First-principles data

* Si vacancy near the relaxed Si<sub>0.25</sub>Ge<sub>0.75</sub>(001)/SiO<sub>2</sub> interface, distance into Si<sub>0.25</sub>Ge<sub>0.75</sub> from interface 1: 2.4 Å, first coordination shell of 2 Ge and 2 Si: DFT (r2SCAN) (remark: one site in one model; includes a wider rearrangement of the stack; not converged with the cell's size; the same calculation in HSE06 missed its lab check) (-1/-2) charge transition level above the VBM of Si<sub>0.25</sub>Ge<sub>0.75</sub> 0.33 eV